Calculated properties

Within HSE06, BaSr<sub>2</sub>MgSi<sub>2</sub>O<sub>8</sub> [P-3m1] is found to have a calculated least direct gap of 6.91 eV.
The (101) facet of C<sub>4</sub>P<sub>2</sub>F<sub>12</sub> [P2<sub>1</sub>/c] was studied in r2SCAN+rVV10, where its surface energy equals 0.11 J/m2.
Within HSE06, Y<sub>2</sub>O<sub>2</sub>Te [I4/mmm] is found to have a calculated least direct gap of 3.04 eV, a density of 5.87 g/cm³ and an energy above competing phases of -102 meV/atom.
The (100) facet of RbKCO<sub>3</sub> [P2<sub>1</sub>/c] was studied in r²SCAN, where its surface energy equals 0.37 J/m2.
Within r²SCAN, Pt15GaB16 [Cm] is found to have a formation energy of -0.16 eV/atom.
Within r²SCAN, a neutral oxygen vacancy (VO) in Ca<sub>3</sub>Ti<sub>2</sub>O<sub>7</sub> [Cmc2<sub>1</sub>] (O-rich regime) is found to have a formation energy of 5.34 eV.
Rb<sub>4</sub>CaCl<sub>6</sub> [R-3c] was studied in a search for hops corrected in HSE06 (with a learned potential, which alone relaxed some or all structures), where its migration barrier for Cl by vacancies along the easiest path, by HSE06 equals 0.368 eV.
The (211) facet of La<sub>3</sub>MgN [Pm-3m] was studied in GGA-PBEsol, where its work function equals 2.59 eV.
α-LiGaO<sub>2</sub> was studied in HSE06+D3, where its calculated band gap equals 6.24 eV. As measured, LiGaO2 (orthorhombic, Pna21) has a band gap of 5.6 eV.
Within a search for surface states (r2SCAN+rVV10), ordered Mg<sub>0.5</sub>Zn<sub>0.5</sub>SiP<sub>2</sub> [I-4] (remark: may differ on a face or cut of like energy) is found to have a calculated semilocal surface band gap of 1.18 eV.
MnSb<sub>2</sub>O<sub>4</sub> [P4<sub>2</sub>/mbc] was studied in r2SCAN+U, where its net magnetic moment equals 0.00 μB/atom.
Within LDA, the (103) surface of Sc3Ir4Zn [P4/mmm] is found to have a surface energy of 2.34 J/m2.
BaCu2In5 [Immm] was studied in r²SCAN, where its formation energy equals -0.30 eV/atom.
A neutral indium vacancy (VIn) in Heusler Au<sub>2</sub>ZrIn [Fm-3m] was studied in r²SCAN, where its change of the net moment by a vacancy equals 0.00 μB.
Within r²SCAN, Ta4Nb3V [P4/mmm] is found to have a net magnetic moment of 0.00 μB/atom.
Zr<sub>4</sub>AlN<sub>2</sub> [Cmcm] was studied in r²SCAN, where its volume equals 15.8 Å³/atom.
Within r²SCAN, a neutral copper vacancy (VCu) in Cu<sub>4</sub>TiTe<sub>4</sub> [P-43m] is found to have a change of the net moment by a vacancy of 0.00 μB.
Within r2SCAN+rVV10, Bi<sub>2</sub>Sn<sub>3</sub>Se<sub>6</sub> [R-3m] is found to have a formation energy of -0.44 eV/atom.
Within r²SCAN, Fe<sub>2</sub>CoB<sub>2</sub> [Cmmm] is found to have a density of 7.19 g/cm³, an energy above competing phases of 81 meV/atom, a cohesive energy of 5.46 eV/atom and a states at Fermi level of 0.62 per eV per atom.
Dy<sub>2</sub>MgSnO<sub>6</sub> [P2<sub>1</sub>/c] was studied in r²SCAN, where its formation energy equals -3.13 eV/atom.
Within r²SCAN, Ta2VO6 [P42/mnm] is found to have a shear modulus of 95 GPa and a Young's modulus of 247 GPa.
Pb<sub>4</sub>SnTeS<sub>4</sub> [R3m] was studied in HSE06 with spin-orbit coupling where it matters, at 300 K, where its density-of-states mass of the holes in HSE06 equals 0.13 mₑ.
Ba<sub>3</sub>VO<sub>5</sub> [I4/mcm] was studied in Slack's formula on r2SCAN+U's elastic constants, where its lattice thermal conductivity at 300 K by Slack's formula equals 2.3 W/(m K).
Within r²SCAN, the (10-11) facet of CeRh<sub>3</sub>B<sub>2</sub> [P6/mmm] is found to have a surface energy of 1.74 J/m2.